Calculated properties

| Formula | Case | Method | Remark | pre-modification mean ICOHP of the back bonds to O that survive, at surface Al that becomes bonded to 1 added F [eV] | Mean ICOHP of the intact Al–O back bonds after modification, for surface Al bonded to 1 added F [eV] |
|---|---|---|---|---|---|
| reorganized amorphous Al2O3 surface with F after removal of 3.6 O/nm² and addition of 2 F in place of each | 1.11 nm² slab cell | r2SCAN+rVV10 | a rebuilt layer, which a real surface needn't reach; from a provisional projection; one patch of a glass that a learned potential made | -6.00 | -6.34 |